Calculations on Ga₂Y₄O(101̄) (space group P2₁/m) with DFT (r2SCAN) (remark: on (10−1), next to Ga and Y) yield a dissociative chemisorption energy of H₂ with fragments on neighbouring sites at the r²SCAN level of -1.55 eV.